DFT results

Calculations on one substitutional Zn in the first layer of Ni(100) in its ferromagnetic state with rev-vdW-DF2 yield a h_Zn above the clean-surface top atomic plane of 0.22 Å, an off-site displacement of Zn of 0.22 Å, a Zn–Ni NN distance of 2.50 Å, a partial charge on Zn from Bader analysis of 0.23 e, a change in the slab's magnetic moment of -1.5 Bohr magnetons and a maximum host-atom displacement of 0.03 Å.
With rev-vdW-DF2, we obtain for Zn substituted for one N atom 4.8 Å below the N-terminated ε-TaN(10$\bar{1}$1) surface a h_Zn above the clean-surface top atomic plane of -4.68 Å, an off-site displacement of Zn of 0.17 Å, a Zn–Ta NN distance of 2.29 Å, a partial charge on Zn from Bader analysis of -0.81 e and a maximum host-atom displacement of 0.31 Å.